Calculated properties

the reactant complex of the gas-phase ligand exchange Ga(C2H5)F2 + Zn(C2H5)2 → Ga(C2H5)2F + Zn(C2H5)F, singlet | ωB97X-D3(BJ) | gallium–fluorine distance for the bond that the reaction cleaves: 1.77 Å | Ga-F Mayer bond order (bond broken by the reaction): 0.88 | zinc–carbon distance for the bond that the reaction cleaves: 1.98 Å | Zn-C Mayer bond order (bond broken by the reaction): 0.91 | d(Ga–C) for the bond formed by the reaction: 3.28 Å | gallium-carbon bond order from Mayer analysis for the bond that the reaction forms: 0.00